DFT results

Cu_Ni (next to 3 Fe and 9 Ni) in trigonal Fe-Co-Ni compound FeCo₃Ni₈ (space group P3̄1m, No. 162) (1 in 24) was studied in DFT (PBEsol), where its density of states within about 0.4 eV of the Fermi energy equals 1.086 states/eV per atom, its spin polarisation near the Fermi level equals -62.51 %, its M_tot per cell equals 37.42 μB and its highest spin magnetic moment among all atomic sites equals 2.739 μB.

Within HSE12s, Sn_Sb (site 1 of 3) in tetragonal barium silver zinc antimonide Ba₂AgZn₃Sb₄ (space group P4̄m2, No. 115) (12.5% Sn) (remark: doubtful) is found to have a density of states within about 0.4 eV of the Fermi energy of 0.210 states/eV per atom.

Within r2SCAN-L, Mg substituting for Nb in Nb3Te (space group Pm-3n) (1 in 24) is found to have a density of states within about 0.4 eV of the Fermi energy of 0.574 states/eV per atom.

Ba_Sr in rhombohedral strontium tantalum oxide SrTa₃O₆ (space group R3m, No. 160) (1 in 5) was studied in DFT (PBEsol), where its density of states within about 0.4 eV of the Fermi energy equals 0.395 states/eV per atom.

Within DFT (r2SCAN), Pt_Ni in tetragonal Ir-Ni compound Ir₃Ni (space group P4/mmm, No. 123) (1 in 8) is found to have a density of states within about 0.4 eV of the Fermi energy of 1.078 states/eV per atom.

Within DFT (PBEsol), As_Al (next to 1 N) in rhombohedral Al₈C₃N₄ (space group R3̄m, No. 166) (1 in 24) is found to have a density of states within about 0.4 eV of the Fermi energy of 0.127 states/eV per atom.

C_N (next to 2 Mg, 3 Nb and 1 Sc) in monoclinic magnesium scandium niobium nitride MgScNb₂N₄ (space group P2/m, No. 10) (1 in 16) was studied in r2SCAN+D3(BJ) (remark: doubtful: the cell isn't fully relaxed), where its density of states within about 0.4 eV of the Fermi energy equals 0.190 states/eV per atom.

Within hybrid DFT (HSE06), V_Ge (q = 0) in trigonal calcium palladium indium germanide Ca₃PdIn₃Ge₂ (space group P31m, No. 157) (27-atom cell) is found to have a density of states within about 0.4 eV of the Fermi energy of 0.259 states/eV per atom.

A neutral Co vacancy in V4Fe3Co (space group P4/mmm) (32-atom cell) was studied in DFT (PBEsol), where its density of states within about 0.4 eV of the Fermi energy equals 1.370 states/eV per atom, its spin polarisation near the Fermi level equals 39.21 %, its M_tot per cell equals 12.64 μB and its highest spin magnetic moment among all atomic sites equals 1.095 μB.

Within r2SCAN+rVV10, cubic Ti-Fe compound Ti₃Fe (space group Pm3̄n, No. 223) is found to have a density of states within about 0.4 eV of the Fermi energy of 1.556 states/eV per atom.

Bi_Te (next to 3 Ti) in trigonal titanium platinum telluride TiPtTe₄ (space group P3̄m1, No. 164) (1 in 16) was studied in HISS (remark: doubtful), where its density of states within about 0.4 eV of the Fermi energy equals 0.166 states/eV per atom.

Co_Fe (q = 0) in tetragonal Fe-Ir-Co compound Fe₂IrCo₅ (space group I4/mmm, No. 139) (32-atom cell) was studied in DFT (r2SCAN), where its density of states within about 0.4 eV of the Fermi energy equals 0.712 states/eV per atom, its spin polarisation near the Fermi level equals -64.29 %, its M_tot per cell equals 63.91 μB and its highest spin magnetic moment among all atomic sites equals 3.014 μB.

Within HISS, tetragonal lanthanum aluminum germanide La₂AlGe₂ (space group P4/mbm, No. 127) is found to have a density of states within about 0.4 eV of the Fermi energy of 0.390 states/eV per atom.

Within rev-vdW-DF2, Lu_Sc in hexagonal Sc-Ru-Al-Sn compound Sc₃RuAl₃Sn₂ (space group P6̄2m, No. 189) (1 in 9) is found to have a density of states within about 0.4 eV of the Fermi energy of 0.365 states/eV per atom.

tetragonal cobalt nickel silicide Co₄NiSi₁₀ (space group I4/mmm, No. 139) was studied in rev-vdW-DF2, where its density of states within about 0.4 eV of the Fermi energy equals 0.296 states/eV per atom.

Within HSE03, Fe6Pd3PtNi4 (space group P1) (remark: doubtful: the cells may be in different spin or electronic states, so their differences needn't come from the stated change) is found to have a density of states within about 0.4 eV of the Fermi energy of 0.404 states/eV per atom, a spin polarisation near the Fermi level of -47.32 % and a highest spin magnetic moment among all atomic sites of 3.331 μB.

orthorhombic tantalum telluride TaTe₅ (space group Cmcm, No. 63) was studied in HSE06+D3(BJ), where its density of states within about 0.4 eV of the Fermi energy equals 0.358 states/eV per atom.

Within DFT-LDA, Ag3SiTe4 (space group Pmn21) is found to have a density of states within about 0.4 eV of the Fermi energy of 0.540 states/eV per atom.

Sbᵢ (q = 0) in tetragonal lanthanum nickel gold antimonide La₂Ni₄AuSb₃ (space group P4̄m2, No. 115) (30-atom cell) was studied in DFT (PBEsol), where its density of states within about 0.4 eV of the Fermi energy equals 0.533 states/eV per atom.

Within DFT (r2SCAN), V_Pt (q = 0) in tetragonal Pt-Ag-Ga compound Pt₂AgGa₂ (space group P4/mbm, No. 127) (30-atom cell) is found to have a density of states within about 0.4 eV of the Fermi energy of 0.242 states/eV per atom.

Within SG4, Te substituting for Bi in SrCuBi (space group P-6m2) (1 in 8) is found to have a density of states within about 0.4 eV of the Fermi energy of 0.311 states/eV per atom.

Within DFT-LDA, V_Sn (q = 0) (site 1 of 2) in orthorhombic Ti-In-Sn compound Ti₁₂InSn₃ (space group Pmmm, No. 47) (32-atom cell) is found to have a density of states within about 0.4 eV of the Fermi energy of 1.590 states/eV per atom.

Within DFT (PBEsol), Al_Fe (next to 4 Co and 4 Fe) in trigonal Fe-Co compound Fe₇Co₂ (space group P3̄m1, No. 164) (1 in 28) is found to have a density of states within about 0.4 eV of the Fermi energy of 0.746 states/eV per atom, a spin polarisation near the Fermi level of 8.24 %, a M_tot per cell of 77.67 μB and a highest spin magnetic moment among all atomic sites of 2.566 μB.

Within DFT (PBEsol), orthorhombic lanthanum nickel silicide La₂Ni₉Si (space group Cmmm, No. 65) is found to have a density of states within about 0.4 eV of the Fermi energy of 0.937 states/eV per atom.